Computed values

DFT-PBE predicts that LiZrTa(10-10) in #194 (12.4 Å film) has an avg. NN distance rNN of 2.714 Å, a geometric slab thickness excluding atomic radii of 11.93 Å and a shortest nearest-neighbor distance of 2.541 Å.

DFT-PBEsol predicts that a Bi_Pb center in PbF2 (plumbous fluoride) in #71 (under +1.6% of biaxial strain in the (110) plane, 1 in 8) has an energy of substitution of 2.31 eV.

DFT-PBEsol gives the (001) surface of ZrTiO4 in P2/c (12.7 Å film) a surface energy of 1.09 J/m^2.

DFT-PBE gives a Cl_Se center (next to 1 Sn and 2 Ti) in TiSn2S4Se2 in #8 (25% Cl) (remark: doubtful) a total magnetization of the cell of 0.001 μB and a largest on-site spin moment of 0.000 μB.

HSE06@PBE gives ordered Ga0.5Al0.5As(010) in #8 (10.1 Å film) a computed band gap of 1.36 eV.

BLYP predicts that orthorhombic perovskite rubidium niobate has a computed largest gap near EF of 2.255 eV and a computed electronic gap between occupied and empty levels of 2.255 eV.

DFT-PBEsol predicts that InGa4As4Sb in #160 has an elastic stiffness constant C44 of 31.01 GPa, a Poisson's ratio νH in the Hill approximation of 0.267, an estimated Vickers hardness (empirical correlation) of 5.096 GPa, a longitudinal sound speed in the polycrystalline material of 4.424 km/s, a transverse acoustic velocity vT in polycrystalline form of 2.495 km/s and a Debye temperature ΘD from the average sound velocity of 282.7 K.

WC gives 3R-LaCuO2(10-10) (6.7 Å film) an ionisation energy of 4.00 eV.

DFT (r2SCAN) predicts that Sn4S5TeSe2 in #8 has a bulk modulus of 41 GPa.

DFT-PBEsol gives C substituting for N in Cu2NF in P-4m2 (1 in 8) an energy of substitution of 1.40 eV.

DFT (LDA) predicts that cubic disilver oxide(111) (8.1 Å film) (remark: doubtful: it includes the strain energy of another functional's geometry) has a surface energy of 0.74 J/m^2.

DFT-PBEsol gives a (001)-oriented slab of Co2CuAl (about 8 Å thick (on the ordered crystal's own axes)) a work function Φ of 4.81 eV.

DFT-PBE predicts that ordered Hg0.5Zn0.5O(11-20) in #156 (3.4 Å film) has an electron affinity χ of 4.15 eV.

PET-MAD-S 1.6 (machine-learned potential) predicts that Mg2HgZnTe4(11-20) in #160 (6.9 Å film) has a surface energy of 0.33 J/m^2.

hybrid DFT (HSE06) predicts that wurtzite aluminum monophosphide in #186 has a computed lowest direct band-gap energy E_dir of 3.305 eV. Measurements on AlP (zincblende, F-43m) find a smallest direct gap of 3.62 eV (300 K, excitonic gap, photoluminescence).

DFT (LDA) gives a P_Se center (site 1 of 2) in ordered CdS0.6Se0.4 in #8 (1 in 6) (remark: doubtful: the moment doesn't fit the electron count, so bands are partly filled on this k-mesh) a total magnetization of the cell of 0.556 μB and a largest on-site spin moment of 0.207 μB.